Computed values

When cubic Sn7Ru3 [Im-3m] is calculated with GGA-PBE, the mass per unit volume is 8.86 g/cm3, the energy relative to competing phases is -75 meV/atom, the energy of cohesion is 4.43 eV per atom and the total density of states (TDOS) at EF is 0.44 per eV per atom. When tetragonal Ru2K4OCl10 [I4/mmm] is calculated with r2SCAN+rVV10, the mass per unit volume is 2.89 g/cm3, the energy relative to competing phases is -5 meV/atom and the energy of cohesion is 3.55 eV per atom. We ran r²SCAN on ZrMnFeIr5 [I4mm] and found that its mass per unit volume is 16.66 g/cm3, its energy of cohesion is 6.65 eV per atom and its total density of states (TDOS) at EF is 0.664 per eV per atom. We ran r2SCAN+rVV10 on rhombohedral V8O7F2 [R-3m] and found that its mass per unit volume is 5.41 g/cm3 and its energy of cohesion is 5.99 eV per atom. When orthorhombic CrW2B6 [Cmcm] is calculated with r²SCAN, the mass per unit volume is 9.84 g/cm3, the energy relative to competing phases is 81 meV/atom, the energy of cohesion is 6.56 eV per atom and the total density of states (TDOS) at EF is 0.12 per eV per atom. We ran r2SCAN+rVV10 on tetragonal AlPbF5 [P4/nmm] and found that its mass per unit volume is 6.75 g/cm3, its energy relative to competing phases is 127 meV/atom and its energy of cohesion is 4.85 eV per atom. When rhombohedral Rh2Sm3 [R-3] is calculated with GGA-PBE, the mass per unit volume is 8.79 g/cm3, the energy relative to competing phases is -1 meV/atom and the total density of states (TDOS) at EF is 0.64 per eV per atom. When hexagonal ordered Ba0.5Ca0.5O [P6_3/mmc] is calculated with GGA-PBE, the mass per unit volume is 5.03 g/cm3, the energy relative to competing phases is 73 meV/atom and the energy of cohesion is 5.17 eV per atom.